DFT results

r2SCAN+rVV10 with independent particles and HSE06's gap, at 589 nm run on BaCu2O4 (barium copper oxide) [Cmmm, #65] finished: birefringence at 589 nm (if below the direct band gap) = 0.773, refractive index at 589 nm (for photon energies below the direct gap) = 2.19
r2SCAN+U run on Ge2VO6 [P42/mnm, #136] finished: formation energy = -2.10 eV/atom